crystal	symmetry	method	remark	result
Ta2Nb3Au	P4/mmm	DFT-r2SCAN	-	elastic stiffness constant C11 251 GPa; elastic stiffness constant C12 177 GPa; elastic stiffness constant C13 157 GPa; elastic stiffness constant C33 241 GPa; elastic stiffness constant C44 41.1 GPa; elastic stiffness constant C66 57.4 GPa
MnNi5Al4	P4/mmm	DFT-r2SCAN	-	volume per atom 11.9 A^3/atom
Mg3Rh2Ag	No. 65	DFT-r2SCAN	metallic, and in good metals electrons carry most of the heat	B/G 1.84; speed of longitudinal sound waves 5.20 km s⁻¹; S-wave velocity VS 2.92 km s⁻¹; average sound velocity 3.25 km s⁻¹; θ_Debye 388 K; glass limit of κ_lat 0.99 W/(m K)
MnCr3(PO4)4	Pm	r2SCAN+U	-	B/G 1.30; speed of longitudinal sound waves 6.65 km s⁻¹; S-wave velocity VS 4.10 km s⁻¹; average sound velocity 4.52 km s⁻¹; θ_Debye 608 K; glass limit of κ_lat 1.7 W/(m K)
CoRuIr2	I4/mmm	DFT-r2SCAN	-	absorptive part of the interband relative permittivity at 0.5 eV 86; absorptive part of the interband relative permittivity at 0.75 eV 61; absorptive part of the interband relative permittivity at 1 eV 58; absorptive part of the interband relative permittivity at 1.25 eV 57; absorptive part of the interband relative permittivity at 1.5 eV 51; absorptive part of the interband relative permittivity at 2 eV 46
Sc6ZnIn5	No. 65	DFT-r2SCAN	-	maximum ρλ over the transport axes 31.0 ×10⁻¹⁶ Ω m²
RbCrSe2	No. 166	r2SCAN+rVV10	-	saturation magnetization 0.36 T
Pd(AsF6)2	No. 2	r2SCAN+rVV10	-	elastic stiffness constant C44 15.1 GPa; elastic stiffness constant C55 8.5 GPa; elastic stiffness constant C66 8.7 GPa; elastic stiffness constant C14 -3.9 GPa; elastic stiffness constant C15 2.5 GPa; elastic stiffness constant C16 -8.6 GPa
Cs2Mg(H2P2O7)2·2H2O	No. 2	DFT-r2SCAN	-	modulus of elasticity in shear 12.8 GPa; E-modulus 32.7 GPa; Poisson ratio 0.28; crystallographic density Dx 2.89 g cm⁻³; bulk modulus B 23.1 GPa; Ranganathan–Ostoja-Starzewski anisotropy index 2.3
C7H8N2O3	Pnma	r2SCAN+rVV10	-	average electron effective mass 16.00 m_e
RbGe	No. 218	DFT-r2SCAN	-	shortest Ge–Ge distance 2.56 angstrom; shortest Rb–Ge bond length 3.49 angstrom
SrLa7Cu3ZnO16	P1	DFT-HSE06	-	computed Eg 0.42 eV
KCaFeBr5	No. 15	r2SCAN+U+rVV10	-	Néel point 1.4 K; molecular-field ordering temperature 2.2 K; Weiss temperature -2.4 K; magnon energy bandwidth 0.33 meV; fastest spin-wave speed 0.22 km s⁻¹; lowest magnon velocity 0.05 km s⁻¹
Sc6Ag2CO	No. 225	DFT-r2SCAN	-	occupation n_3d per Sc atom 1.8; centroid of the occupied Sc 3d PDOS (EF = 0) -1.83 eV; occupation n_4d per Ag atom 9.7; centroid of the occupied Ag 4d PDOS (EF = 0) -4.85 eV; occupation n_2p per C atom 3.5; centroid of the occupied C 2p PDOS (EF = 0) -2.91 eV
KOsSbO6	No. 74	DFT-r2SCAN	-	volume per atom 14.7 A^3/atom
C2H6NiO6	No. 14	r2SCAN+U+rVV10 shifted to the HSE06 gap	-	n (λ = 589 nm, E at 45° to c) 1.57; refractive index nb at 589 nm 1.57; RI at 589 nm (vibration direction 36° from a) 1.65
Cu2Au3Zn2	No. 12	DFT-r2SCAN	-	Drude plasma energy ħΩ_p 7.42 eV; square root of the mean-square Fermi velocity 10.8 ×10⁵ m/s; ρλ 10.0 ×10⁻¹⁶ Ω m²; minimum unscreened plasma frequency 6.49 eV; Drude plasma energy (maximum over directions) 7.87 eV; ρλ along the most favorable axis 9.10 ×10⁻¹⁶ Ω m²
Ga2ThBr6	Pnnm	r2SCAN+rVV10	-	heat of formation -1.28 eV/atom
La3Al2	No. 71	DFT-r2SCAN	-	intensity reflection coefficient at 450 nm 59 %; intensity reflection coefficient at 550 nm 62 %; intensity reflection coefficient at 633 nm 59 %; intensity reflection coefficient at 650 nm 58 %
KMn2VCl8	No. 12	r2SCAN+U+rVV10	-	magnetic moment 0.00 Bohr magnetons per atom
BaSrSi	No. 129	DFT-r2SCAN	-	B/G 2.02; speed of longitudinal sound waves 3.43 km s⁻¹; S-wave velocity VS 1.87 km s⁻¹; average sound velocity 2.09 km s⁻¹; θ_Debye 186 K; glass limit of κ_lat 0.36 W/(m K)
BaZn2AlSn	No. 107	DFT-r2SCAN	-	elastic stiffness constant C11 86.4 GPa; elastic stiffness constant C12 27.5 GPa; elastic stiffness constant C13 36.3 GPa; elastic stiffness constant C33 83.2 GPa; elastic stiffness constant C44 26.6 GPa; elastic stiffness constant C66 30.2 GPa
RbIn3S5	No. 10	DFT-HSE06	-	computed direct gap Eg^dir 2.11 eV; computed fundamental gap including spin–orbit effects 2.11 eV
Ca3ZnGe2	No. 62	DFT-r2SCAN	-	volume per atom 25.3 A^3/atom